hexagonal sodium bismuthide (No. 194), n-type carriers by HSE06+SOC => thermopower at 300 K for a doping level of 1e+18 cm⁻³ -64 μV/K
SrGa₁₂O₁₉ (strontium hexagallate) (No. 194), n-type carriers by r2SCAN+SOC => thermopower at 300 K for a doping level of 1e+18 cm⁻³ -330 μV/K, thermopower at 300 K for a doping level of 1e+19 cm⁻³ -150 μV/K, thermopower at 300 K for a doping level of 1e+20 cm⁻³ -41 μV/K